Task: estimate the LAK on r²SCAN geometries result for an O atom (bonded to 2 In and 1 Ga at 1.82 to 2.17 Å) in amorphous In-Ga-Zn oxide (In:Ga:Zn = 3:2:1) (defect-free, quenched sample 4) (remark: such values missed their lab check; a learned potential made the glass).
Answer: quadrupole coupling C_Q of ¹⁷O 2.95 MHz

Task: estimate the r2SCAN result for interfacial Cr in the Cu(111)/Ta-TaN(0001) coincidence interface (Ta-terminated TaN, WC structure type) (one solute atom per 0.66 nm², with TaN strained -0.6% and -0.6% to fit a 4:3 surface-cell match at 30° rotation) (remark: this method missed its lab check; an idealized interface, with no sites tried inside the TaN; the host has moments that may be an artifact; the conductor would break within itself first).
Answer: Rice-Wang change in the work of separation per solute atom (negative if embrittling) (solute on the TaN fracture surface) -0.31 eV and change in the work of separation per area (solute on the TaN fracture surface) -0.07 J/m²

Q: What does r2SCAN give for an O atom (bonded to 2 In and 2 Ga; 3.64 Å from the defect) at an O vacancy holding one H (charge -1; as H on metal; the missing O was bonded to 2 In and 1 Ga; nearest metals In at 2.0 Å, In at 2.1 Å, Ga at 2.1 Å, Zn at 2.7 Å and Zn at 3.2 Å) in a-In–Ga–Zn–O with cation ratio In:Ga:Zn = 2:1:1 (remark: not checked against measurements; a learned potential made the glass; it may ionize in a larger cell; metals trap two of the electrons, and in HSE06 such forms are almost never as stable as charge +1; without the cell's charged background, about 0.2 eV higher per unit of positive charge; with the core hole its sign may differ)?
A: The initial-state O 1s binding-energy shift (relative to its element's mean in the defect-free film) is 0.82 eV and the initial-state O 1s binding-energy shift (relative to the same atom without the defect) is 0.00 eV.

Q: What does r²SCAN ΔSCF on r²SCAN+rVV10 geometries give for a C atom (bonded to 3 H and N; one of 8 alike) of intact adsorbed Ti(NMe2)4 on clean Al(111) surface (surface coverage 0.91 nm⁻²) (remark: not checked against measurements; partly dissociated, with a bond stretched by over 18%)?
A: The core-level C 1s binding-energy shift (relative to C bonded to 3 H and N in gaseous Ti(NMe2)4, a mean over 8 such atoms, after adding the adsorbate-free surface's work function) is -0.96 eV, the initial-state part of the C 1s shift (relative to C bonded to 3 H and N in gaseous Ti(NMe2)4, a mean over 8 such atoms, after adding the adsorbate-free surface's work function) is 1.02 eV and the final-state (screening) part of the C 1s shift (relative to C bonded to 3 H and N in gaseous Ti(NMe2)4, a mean over 8 such atoms, after adding the adsorbate-free surface's work function) is -1.98 eV.

Q: What does r2SCAN give for α-In2Se3-type In2SeTe2 QL, atomic order Se-In-Te-In-Te (bottom first) (polar initial geometry, 4-coordinated metal lower and 6-coordinated metal upper, then relaxed) (remark: not checked against measurements; rough, as the gap is nearly or fully closed)?
A: The thickness between its outer atomic planes is 7.20 Å, the height of the middle anion above the metals' mean is 0.448 Å, the out-of-plane 2D polarization (positive upward) is -7.03 pC/m and the electrostatic potential step (vacuum above minus below) is -0.794 V.

Q: What does r2SCAN give for a Ga atom (bonded to 4 O; 3.59 Å from the defect) at interstitial H (charge -1; as H on metal; nearest metals Ga at 1.6 Å, Ga at 2.3 Å, Ga at 2.6 Å, Ga at 3.0 Å and Ga at 3.2 Å) in amorphous Ga-Zn mixed oxide with a molar Ga-to-Zn ratio of 5:1 (remark: not checked against measurements; a learned potential made the glass; usually not the lowest form at this charge; without the cell's charged background, about 0.2 eV higher per unit of positive charge; with the core hole its sign may differ)?
A: The initial-state Ga 1s binding-energy shift (relative to its element's mean in the defect-free film) is 0.13 eV and the initial-state Ga 1s binding-energy shift (relative to the same atom without the defect) is -0.22 eV.

Task: estimate the PBEsol result for interstitial N in zinc-blende BP [F-43m] (charge -1) (remark: from a small supercell, whose images affect the defect strongly; rough, as an atom is too loosely held to be harmonic).
Answer: on-site force constant of N (softest direction) 1.2 eV/Å², on-site force constant of N (intermediate direction) 10.6 eV/Å² and on-site force constant of N (stiffest direction) 73.6 eV/Å²

Task: estimate the PBEsol result for the band of the rock of CH3 bonded to C (the higher in wavenumber of 2 such; one mode per cell) at the reacting site after the step O-H* + Hf(MeCp)2Me(OMe) → O-Hf(MeCp)Me(OMe)* + MeCpH on hydroxylated (101) face of α-cristobalite SiO2 with 4.9 OH nm⁻² present as single silanols (cell area 1.6 nm²) (remark: not checked against measurements; the product may have lower forms).
Answer: infrared intensity (per cell, field normal to the surface) 4.3 km/mol

Q: What does HSE06 give for the Si_Hf–Zr_Hf complex in m-hafnium oxide (charge +1, spin 1/2, about C1 symmetry, nucleus: Hf with 7 O at 2.05 to 2.23 Å, 2.18 Å from the atom with the most spin) (remark: the isotropic part lacks core polarization)?
A: The principal ¹⁷⁷Hf hyperfine value (smallest in size) is -8.17 MHz, the principal ¹⁷⁷Hf hyperfine value (middle in size) is -8.86 MHz and the principal ¹⁷⁷Hf hyperfine value (largest in size) is -9.09 MHz.

Q: What does r2SCAN give for an O atom (neighbours Zn at 1.90 Å (which has 4 O), Zn at 1.93 Å (4 O), Zn at 1.97 Å (3 O), Zn at 1.98 Å (4 O); 2.95 Å from the defect) at interstitial H (charge -1; as H on metal; nearest metals Zn at 1.6 Å, Zn at 1.8 Å, Zn at 2.9 Å, In at 2.9 Å and In at 3.1 Å) in amorphous In-Zn mixed oxide with a molar In-to-Zn ratio of 2:1 (remark: such values missed their lab check; a learned potential made the glass; usually not the lowest form at this charge)?
A: The quadrupole coupling C_Q of ¹⁷O is 1.13 MHz and the field-gradient asymmetry η is 0.49.

Q: What does PBEsol on HSE06 geometries give for Pd on Ti's site in rutile TiO2 [P42/mnm] (charge -2, spin 1, about D2h symmetry, nucleus: Ti with 6 O at 1.86 to 2.03 Å, 3.53 Å from the atom with the most spin, mean of 4 alike) (remark: not checked against measurements)?
A: The quadrupole coupling eQVzz/h of ⁴⁷Ti is 16.4 MHz.

Q: What does TASK give for P-for-Si substitution near the SiO2/Si3N4 interface (distance to interface 2 = 0.9 Å, in a-SiO2, nearest neighbors 1 × N, 3 × O) (remark: one site in one model; the same calculation in HSE06 missed its lab check)?
A: The effective correlation energy U (charge 0) is -0.21 eV.

Task: estimate the HSE06 result for H_i near the Si3N4/GaN interfaces (polar faces of GaN) (2.3 Å from interface 1 on the GaN side, Ga-polar GaN(0001)/Si3N4, bound to 1 N in the +1 charge state and 2 Ga in the -1 state) (remark: one site in one model; this method missed its lab check; includes rebonding).
Answer: mass-weighted displacement ΔQ between the charge states (+1/-1) 8.5 amu^½ Å

Task: estimate the r2SCAN result for Ir migration by the vacancy mechanism in NiSi2 [Fm-3m] (starting from Ir on Si's site and a vacancy of Si, whose lowest pair has Ir moved to Ni's site).
Answer: Bader charge of Ir (at the transition state) -1.12 e, magnetic moment of Ir (at the transition state) 0 μB, relaxation volume (at the transition state) -8.1 Å³, shortest Ir-Si distance (at the transition state) 2.42 Å and shortest Ir-Ni distance (at the transition state) 2.51 Å

Q: What does HSE06 give for interstitial P in ScAl7N8 [Cm] (an ordered alloy, with the pure elements as reservoirs) (remark: a lower state may be missing; not converged with the cell's size; not checked against measurements)?
A: The formation energy with Fermi level at valence band top (charge -1) is 8.85 eV.

Task: estimate the r²SCAN+rVV10 result for Mg/Si co-substituted wurtzite AlN with cation-site fractions of 8.33% Mg and 8.33% Si ((0001) film, -2% biaxial strain, Al40Mg4Si4N48 SQS cell, homogeneous polarization switching via the h-BN-like structure) (remark: this method missed its lab check; real films switch at far lower fields).
Answer: intrinsic coercive field from the path's steepest slope (forward) 46.2 MV/cm and intrinsic coercive field from the path's steepest slope (backward) 46.0 MV/cm

Task: estimate the HSE06 on r²SCAN+rVV10 geometries result for wurtzite AlN with Zn on 8.33% of the cation sites and Hf on 8.33% of the cation sites ((0001) film at -2% biaxial strain, one quasi-random Al40Zn4Hf4N48 cell, uniform polarization reversal through the layered hexagonal structure).
Answer: theoretical band gap (at the transition state) 3.29 eV

Task: estimate the r²SCAN with semicore states result for a Zn atom (bonded to 5 O at 1.93 to 2.23 Å) in a-In–Ga–Zn–O with cation ratio In:Ga:Zn = 2:1:3 (defect-free, melt-quenched sample 5) (remark: such values missed their lab check; a learned potential made the glass).
Answer: quadrupole coupling C_Q of ⁶⁷Zn -24.8 MHz

Q: What does ωB97M-V//ωB97X-D3(BJ) give for the gas-phase dissociation NbF4(OtBu)⁻ → NbF4⁻ + OtBu (remark: not checked against measurements)?
A: The dissociation energy at 0 K is 3.88 eV.

Task: estimate the HSE06 result for the Ca_Ga–H_i complex in wurtzite gallium nitride (most stable geometry for each charge state) (remark: not checked against measurements).
Answer: lowest principal value of the elastic dipole (positive if it expands the crystal) (charge 0) 14.2 eV, middle principal value of the elastic dipole (positive if it expands the crystal) (charge 0) 16.5 eV and highest principal value of the elastic dipole (positive if it expands the crystal) (charge 0) 17.7 eV

Q: What does RPBE//r²SCAN+rVV10 give for the reaction Al(acnac)* + 2 F* → Al vacancy + AlF2(acnac)(g) (acnac = 4-iminopent-2-en-2-olate) at a top Al atom (originally bonded to 3 F and 3 O) on fluorinated α-Al2O3(0001), with 10.2 F per nm² (in a rebuilt form of the surface, 1.37 nm² cell) (remark: not checked against measurements; the surface has many rebuilt forms, and lower ones may exist)?
A: The desorption energy of the etch product is 2.93 eV.

Task: estimate the r²SCAN+rVV10 result for a Cl atom (bonded to Si; accepting an H bond from O) of intact adsorbed Si2Cl6 on hydroxylated m-ZrO2(-111) at a bridging OH coverage of 4.5 nm⁻² (surface coverage 0.75 nm⁻²) (remark: partly dissociated, with a bond stretched by over 18%; a bond of the surface opens).
Answer: bond length Cl-Si 2.25 Å, hydrogen-bond length from H to its acceptor (accepted from O) 2.06 Å and height above the adsorbate-free surface's top heavy atom 1.3 Å

Task: estimate the rev-vdW-DF2 result for the reaction WOCl4(g) + 2 Al(CH3)3(g) → W(s) + 2 Al(CH3)Cl2(g) + CO(g) + 3 CH4(g) (remark: this method missed its lab check, putting depositions too far uphill).
Answer: electronic reaction energy -3.00 eV, reaction free energy with each gas at 1 bar (200 °C) -4.69 eV, reaction free energy with each gas at 1 bar (300 °C) -5.02 eV and reaction free energy with each gas at 1 bar (400 °C) -5.35 eV

Task: estimate the r²SCAN+rVV10//rev-vdW-DF2 result for the reaction Co(acac)3* → Co(acac)2* + acac* on Al/Co-terminated CoAl(110) (acac: acetylacetonate) (remark: this method puts whole depositions too far uphill; the energy of spin polarization is rev-vdW-DF2's; the program warned about an electronic state; the slab's lower magnetic state isn't used).
Answer: reaction energy (each species adsorbed separately) -2.05 eV